DFT results

At the r²SCAN+rVV10 level, the reaction GeH4(g) → GeH3* + H* (dissociative adsorption; GeH3 goes to the Al rest atom and H to the Al adatom) at an adatom and the nearest rest atom (bare Al and bare Al) on 2×2 Al adatom structure of clean AlN(0001) (surface cell area 1.00 nm²) (remark: one fragment hasn't reached its own site; other bonds change too; the product isn't quite the equation's) shows a zero-point correction to the reaction energy (from the separated reactants to the product) of 0.00 eV.
According to transition-state theory on rev-vdW-DF2//r²SCAN+rVV10, the reaction Mo(CO)6 → Mo(CO)5* + CO* at a full inhibitor layer of butanal (bound by butanal → C4H7O* + ½ H2; 5.9 per nm²), less one molecule per cell, on Mo (110), bare (in-plane cell area 1.54 nm², pressure of the gas 10 Pa) (remark: not checked against measurements; with estimated vibrations) has a log10 of the net rate per site in s⁻¹, ignoring competing reactions (150 °C) of -22.4, a log10 of the net rate per site in s⁻¹, ignoring competing reactions (250 °C) of -18.8 and a log10 of the net rate per site in s⁻¹, ignoring competing reactions (350 °C) of -16.3.
At the RPBE//rev-vdW-DF2 level, the reaction AlH3(N(CH3)3)* → AlH3* + N(CH3)3* on Ir(111) precovered with 11.6 Al per nm² (1.03 nm² surface supercell) (remark: the barrier may be too high, as the path starts above the reactants' lowest state; the saddle has no imaginary mode on a rigid slab; the search may have missed a lower arrangement of the layer) shows an energy of the transition state relative to the gas-phase reactant of -0.13 eV.
At the HSE06+D3(BJ) level, an O dangling bond (backed by one Si) near the interface of amorphous SiO2 on monolayer MoS2 (1.5 Å into the a-SiO2 from interface 1) (remark: one site in one model; shallow levels aren't counted; a metastable neutral radical may be missing) shows a stable charge across the gap of monolayer MoS2 of -1 e.
According to transition-state theory on r²SCAN+rVV10, the reaction O-[C6H12BO2]* + MoCl5 → O-MoCl4* + [C6H12BO2]Cl at a full inhibitor layer of pinacolborane (bound by HBpin + H* → BC6H12O2* + H2; 2.8 per nm²) on amorphous SiO2 with 4.1 OH per 100 Å² of surface (in-plane cell area 1.45 nm², pressure of the gas 10 Pa) (remark: not checked against measurements; one patch of a glass that a learned potential made; the reference layer relaxed to a lower form; the slab has a lower form; with estimated vibrations) has a Arrhenius activation energy of the reaction from the adsorbed state (400 °C) of 2.06 eV, a log10 of the prefactor of the reaction from the adsorbed state in s⁻¹ (400 °C) of 12.2, a log10 of the rate constant of the reaction from the adsorbed state in s⁻¹ (400 °C) of -3.2, a log10 of the reverse rate constant in s⁻¹ (400 °C) of 7.2 and a log10 of the reaction probability per collision (400 °C) of -16.2.
At the r²SCAN+rVV10 level, wurtzite-type Al0.75Sc0.25N with magnesium substituted on 8.33% and zirconium on 8.33% of the cation sites (0 GPa, Al28Sc12Zr4Mg4N48 quasirandom supercell, single configuration) shows a mean Bader charge of Al of 2.49 e, a mean Bader charge of Zr of 2.29 e, a mean Bader charge of Sc of 1.89 e, a mean Bader charge of Mg of 1.70 e and a mean Bader charge of N of -2.26 e.
According to rev-vdW-DF2, the reaction TaI5(g) + 7/3 [AlCl3]2(g) + 7 H2(g) → Al3Ta(s) + 5/3 AlI3(g) + 14 HCl(g) (remark: this method missed its lab check, putting depositions too far uphill) has an electronic reaction energy of 14.54 eV, a reaction free energy with each gas at 1 bar (200 °C) of 10.60 eV, a reaction free energy with each gas at 1 bar (300 °C) of 9.80 eV and a reaction free energy with each gas at 1 bar (400 °C) of 9.01 eV.
According to HSE06 ΔSCF on r²SCAN geometries, an O atom (neighbours Ga at 1.85 Å (which has 4 O), Zn at 1.94 Å (4 O), Zn at 2.08 Å (4 O), Zn at 2.24 Å (4 O); 2.65 Å from the defect) at interstitial H (charge -1; as H on metal; nearest metals Zn at 1.6 Å, Zn at 1.7 Å, Zn at 2.9 Å, Ga at 3.0 Å and Zn at 3.2 Å) in a-GaZnO (Ga:Zn = 1:2) (remark: not checked against measurements; a learned potential made the glass; usually not the lowest form at this charge; without the cell's charged background, about 0.2 eV higher per unit of positive charge) has a core-level O 1s binding-energy shift (relative to its element's mean in the defect-free film) of -0.04 eV.